First-principles data

We ran r²SCAN on La<sub>3</sub>Ni<sub>4</sub>Ga<sub>2</sub> (C2/m) and found that its phonon energy at which the cumulative resistivity at 77 K reaches 50% of its total is 9.6 meV. When Sc<sub>3</sub>As<sub>2</sub> (Pnma) is calculated with r²SCAN, the phonon energy at which the cumulative resistivity at 77 K reaches 50% of its total is 16 meV. We ran PBEsol with spin–orbit coupling on Pt<sub>3</sub>Sn<sub>4</sub> (R-3m) and found that its phonon energy at which the cumulative resistivity at 77 K reaches 50% of its total is 7.2 meV. We ran r²SCAN on DyMgIn (P-62m) and found that its phonon energy at which the cumulative resistivity at 77 K reaches 50% of its total is 10 meV. When Heusler LiNi<sub>2</sub>Sn is calculated with r²SCAN, the phonon energy at which the cumulative resistivity at 77 K reaches 50% of its total is 7.5 meV. We ran r²SCAN on WGe2 (Pnma) and found that its phonon energy at which the cumulative resistivity at 77 K reaches 50% of its total is 17 meV. We ran r²SCAN on MgNiSi<sub>2</sub> (P2<sub>1</sub>/m) and found that its phonon energy at which the cumulative resistivity at 77 K reaches 50% of its total is 16 meV. We ran r²SCAN on Zr<sub>2</sub>AlC (R-3m) and found that its phonon energy at which the cumulative resistivity at 77 K reaches 50% of its total is 9.3 meV. When Ni4DyAs2 (P42/mnm, No. 136) is calculated with r²SCAN, the phonon energy at which the cumulative resistivity at 77 K reaches 50% of its total is 16 meV. When Ti4WIr3 (I4/mmm) is calculated with r²SCAN, the phonon energy at which the cumulative resistivity at 77 K reaches 50% of its total is 12 meV. We ran r²SCAN on LaRh<sub>2</sub>Zn<sub>4</sub> (P4<sub>2</sub>/mnm) and found that its phonon energy at which the cumulative resistivity at 77 K reaches 50% of its total is 8.8 meV. We ran r²SCAN on rock salt LaTe and found that its phonon energy at which the cumulative resistivity at 77 K reaches 50% of its total is 8.1 meV. When 1T-Ta<sub>2</sub>CS<sub>2</sub> is calculated with PBEsol with spin–orbit coupling, the phonon energy at which the cumulative resistivity at 77 K reaches 50% of its total is 13 meV. When ScMo (P4/nmm) is calculated with r²SCAN, the phonon energy at which the cumulative resistivity at 77 K reaches 50% of its total is 19 meV. When WRu<sub>7</sub> (P-6m2) is calculated with r²SCAN, the phonon energy at which the cumulative resistivity at 77 K reaches 50% of its total is 22 meV. We ran r²SCAN on ZrTaC<sub>2</sub> (R-3m) and found that its phonon energy at which the cumulative resistivity at 77 K reaches 50% of its total is 16 meV. We ran r²SCAN on Ho<sub>2</sub>Mo<sub>2</sub>C<sub>3</sub> (C2/m) and found that its phonon energy at which the cumulative resistivity at 77 K reaches 50% of its total is 15 meV. When ZrRuSb (F-43m) is calculated with PBEsol with spin–orbit coupling, the phonon energy at which the cumulative resistivity at 77 K reaches 50% of its total is 14 meV. We ran r²SCAN on Pd<sub>3</sub>Ga<sub>7</sub> (Im-3m) and found that its phonon energy at which the cumulative resistivity at 77 K reaches 50% of its total is 9.2 meV. When SrPd<sub>2</sub>SnSi (P4/nmm) is calculated with r²SCAN, the phonon energy at which the cumulative resistivity at 77 K reaches 50% of its total is 6.9 meV. We ran r²SCAN on Mo<sub>2</sub>C (P-31m) and found that its phonon energy at which the cumulative resistivity at 77 K reaches 50% of its total is 16 meV. We ran r²SCAN on Mg<sub>2</sub>Pd<sub>2</sub>Ga<sub>3</sub> (C2/m) and found that its phonon energy at which the cumulative resistivity at 77 K reaches 50% of its total is 11 meV. We ran PBEsol with spin–orbit coupling on NbAu<sub>2</sub> (P6/mmm) and found that its phonon energy at which the cumulative resistivity at 77 K reaches 50% of its total is 18 meV. We ran r²SCAN on YHg<sub>3</sub> (P6<sub>3</sub>/mmc) and found that its phonon energy at which the cumulative resistivity at 77 K reaches 50% of its total is 5.9 meV.